First-principles data

Crystal  Functional  Remark  ΔE of dissociation at 0 K [eV]
gas-phase dissociation Si(OMe)2(OEt)⁻ → Si(OMe)(OEt)⁻ + OCH3  ωB97M-V//ωB97X-D3(BJ)  not checked against measurements  4.48
unimolecular decomposition of the free CoCl₂(PH₃) cation to Cl + CoCl(PH₃)⁺  ωB97M-V//ωB97X-D3(BJ)  not checked against measurements; a ground state's spin is unsure  1.77
gas-phase dissociation GeH2(vinyl)⁺ → GeH(vinyl)⁺ (rearranged) + H  ωB97M-V//ωB97X-D3(BJ)  not checked against measurements  2.43
gas-phase dissociation HfF(NMe2)3⁻ → HfF(NMe2)2 + NMe2⁻  ωB97M-V//ωB97X-D3(BJ)  not checked against measurements; the ion is at best metastable  3.07